Computed values

O2 Si1 in P6_222 by r2SCAN → E_form -3.01 eV atom⁻¹; vs experimental value: O2 Si1 (trigonal, P3121): formation enthalpy -3.1468 eV/atom (298 K)
Ta0.067Si0.933C in F-43m, randomly mixed alloy by r2SCAN → E_form -0.21 eV atom⁻¹